Sc2YInO6 [#8] was studied in DFT (LDA) (remark: doubtful), where its mh* (harmonic average over directions) equals 3.140 mₑ.